[r2SCAN+D4] In3B2PAs4(100) surface (#44), 7.6-Å-thick slab: work function = 4.5 eV
[DFT (r2SCAN)] Yb5Si3(10-11) surface (#193), 9.5-Å-thick slab: work function = 2.8 eV
[BEEF-vdW] Ta3Nb2C5(010) surface (#71), 8.9-Å-thick slab: work function = 3.7 eV
[HSEsol] Y3Rh2Sn, (101) film, about 10 Å thick (on the ordered crystal's own axes), with Co for the outermost Rh: work function = 3.1 eV